Calculated properties

[rev-vdW-DF2] ZrVS2Se2 [P-3m1], +2% biaxial strain in the (0001) plane, other dimensions held: calculated band-gap energy = 0.00 eV